Compound; Space group; Case; Functional; Remark; Result
ordered Zr0.25Ti0.75Si2; Amm2, orthorhombic; Sb atom occupying a Si lattice site (next to 4 Si and 4 Ti), substituted fraction x = 1/24; PET-OMat-S (machine-learned potential); -; substitution energy 1.21 eV
NdLaBr4; C2/m; -; LDA; -; net magnetic moment 0.68 μB per atom
Bi3SbSeS2Te3; Cm, monoclinic; -; r²SCAN+D3(BJ); doubtful: it includes the strain energy of another functional's geometry; formation energy -0.28 eV per atom
ordered In0.75Al0.25N; Pm, monoclinic; -; HSE06@PBE; -; computed band gap 1.19 eV
PtTeS; -; 2D sheet; rSCAN; doubtful: it includes the strain energy of another functional's geometry; energy of mixing from PtTe2 and PtS2 as such sheets 41.09 meV/atom
ZrTiN; Cmmm; (010) surface, 3.8 Å film; PET-OMAD-S (machine-learned potential); -; surface energy 2.32 J/m²
BaSrPbHfO6; F-43m, cubic; -; optB88-vdW; -; computed band gap 1.90 eV
Fe3Co2Al; P4/mmm, tetragonal; -; revPBE; -; "density of states within about 0.4 eV of the Fermi level 0.856 states/eV per atom; spin polarisation near the Fermi level -56.10 %; largest spin moment on one atom 2.680 μB"
Ti2PdZn; P4mm, tetragonal; -; PBE; without LO-TO splitting; highest zone-center phonon frequency 287 cm⁻¹
ordered AlGaMg0.5Zn0.5O4; Imm2, orthorhombic; -; r²SCAN+rVV10; -; energy of mixing from AlGaZnO4 and AlGaMgO4 in the Imma structure -1.270 meV/atom
ordered Ga0.6Al0.4P0.6As0.4; Cm, monoclinic; Si atom occupying a Ga lattice site (next to 4 As), substituted fraction x = 1/9; PBEsol; -; substitution energy 1.37 eV
Ti3NbLi4; Im-3m; -; SevenNet-0 (machine-learned potential); -; formation energy 0.43 eV per atom
GaAl2Sb2As; Imm2; -; r²SCAN+D3(BJ); doubtful: it includes the strain energy of another functional's geometry; formation energy -0.29 eV per atom
ordered AcOBr0.25Cl0.75; I4mm, tetragonal; -; PBEsol; -; formation energy -3.20 eV per atom
Ra; -; film with its surfaces parallel to the (110) planes, thickness ≈ 11 Å; PBEsol; -; "lattice constant a 5.064 Å; lattice constant b 7.161 Å; mean distance to the nearest neighbour 4.348 Å; height between the outermost atoms 7.071 Å"
TiNbCN; P-6m2, hexagonal; -; r2SCAN; -; formation energy -1.16 eV per atom
ordered Sn0.2Si0.3Ge0.5; Cm, monoclinic; neutral Si vacancy defect (site 1 of 2), relative to the pure elements, supercell of 30 atoms; PET-OMAD-S (machine-learned potential); -; formation energy 2.09 eV
Co2ZrSi2; I4/mmm, tetragonal; neutral Si vacancy defect, relative to the pure elements, supercell of 25 atoms; PBE; doubtful: it includes the strain energy of another functional's geometry; formation energy 3.29 eV
RuCo3Ni2 (11-20); P3m1, trigonal; slab thickness = 7.6 Å; vdW-DF2; -; "density of states within about 0.2 eV of the Fermi level 1.391 states/eV per atom; spin polarisation near the Fermi level -48.66 %; largest spin moment on one atom 1.900 μB"
Bi3SbSe2Te4; -; 2D sheet; HSEsol; doubtful; ionization potential 5.63 eV
ordered Mg0.5Hg0.5O (11-20); P3m1, trigonal; slab thickness = 5.1 Å; PBE; -; ionization potential 5.15 eV
MnCo; P-6m2, hexagonal; -; PBEsol; -; "lattice constant a 2.437 Å; lattice constant c 3.899 Å; density 9.428 g/cm³; mean distance to the nearest neighbour 2.404 Å; shortest distance between two atoms 2.404 Å"
ScGaS3; P3m1, trigonal; 2D sheet, 1-layer slab; LDA; doubtful; electron affinity 6.17 eV
MgSiO3; C2/m; (100) surface, 5.2 Å film; PBE; -; electron affinity 3.52 eV